Compound	Space group	Functional	Remark	Isotropic aggregate V_P [km/s]	Transverse acoustic velocity v_T in polycrystalline form [km/s]	Debye temperature (elastic) [K]
orthorhombic RuMo3CN	Imm2	GGA-PBEsol	-	6.697	3.296	483.3
cubic IrRhCdAl	F-43m	PET-OMat-S (machine-learned potential)	-	4.759	2.327	313.1
rhombohedral CaYIrRh3	R3m	GGA-PBEsol	-	5.096	2.629	339.2
Ga3BP4	Amm2	SG4	-	6.689	3.922	497.3
orthorhombic NbZrW	Imma	GGA-PBEsol	-	4.794	2.270	286.0
monoclinic InGa3Sb3As	Pm	MACE-MPA-0+D3(BJ) (machine-learned potential)	-	4.016	2.166	235.4
monoclinic Al3GaGeSb2Te	Cm	GGA-PBEsol	-	4.538	2.556	279.5
monoclinic CaCu2SeS	C2/m	GGA-PBEsol	-	4.936	2.615	334.0
cubic HfZr3O	Pm-3m	MACE-MPA-0 (machine-learned potential)	-	4.851	2.521	316.1
InGaAl4N3P3	Cm	PET-MAD-S 1.6 (machine-learned potential)	-	7.383	4.143	547.3
cubic ZrPdSn	F-43m	PET-OMAD-S (machine-learned potential)	-	4.771	2.461	297.9
AlNb2Mo2W	Cm	r²SCAN	-	5.541	2.644	349.3
cubic Zr3GeO8	P-43m	rigid-ion Morse (force field)	-	7.912	3.854	580.5
orthorhombic Y2Ni4Ge2SbAs	Amm2	HSE	-	4.963	2.505	327.3
monoclinic Na2In3BrCl4	C2/m	GGA-PBEsol	-	2.680	1.283	142.2
orthorhombic MoNbNi	Ima2	GGA-PBEsol	-	6.304	3.289	449.7
triclinic CdGaAlSTe2Se	P1	GGA-PBEsol	-	3.481	1.954	213.9
cubic Ge6SiO8	F-43m	MACE-MPA-0 (machine-learned potential)	-	4.365	2.292	303.0
monoclinic YLuTa2O8	C2	GGA-PBEsol	-	5.558	2.971	432.9
Pt4SO3	I-42m	r²SCAN	-	4.370	1.785	248.3
full-Heusler MnRh2Sb	Fm-3m	HSE	doubtful: the cell is unstable against strain in DFT	5.299	2.843	378.7
orthorhombic Sc2TiZn3	Cmmm	GGA-PBEsol	-	5.382	2.948	381.5
RhAuAg4	Pmmm	r²SCAN	-	3.812	1.750	229.5
Li9NSe3	Pm-3m	PET-OMat-S (machine-learned potential)	-	5.348	3.267	441.3
tetragonal In4AsPSb2	I-4	GGA-PBEsol	-	3.884	2.097	223.2
monoclinic Rb4K4SeS3	Pm	GGA-PBEsol	-	3.360	1.843	191.9
PdAs2	Pnnm	GGA-PBEsol	-	4.916	2.467	311.6
monoclinic Ca2PdPtH8	C2/m	GGA-PBEsol	-	3.743	1.897	290.4
orthorhombic ZnVAlO4	Imma	GGA-PBEsol	-	7.895	4.108	637.0
tetragonal Zr3TiCo4Si4	I4mm	GGA-PBEsol	-	6.902	3.934	536.8
cubic Nb2MnRu	Fm-3m	PET-OMat-S (machine-learned potential)	-	5.645	2.672	360.2
Co4Ni	I4/m	GGA-PBEsol	-	6.483	3.521	535.8